Calculated properties

1. MnP-type FeP [Pnma], +1.12% shear strain between [010] and [001]: PBE (remark: doubtful) electronic DOS in a window of about ±0.2 eV centered on the Fermi energy 0.216 states/eV per atom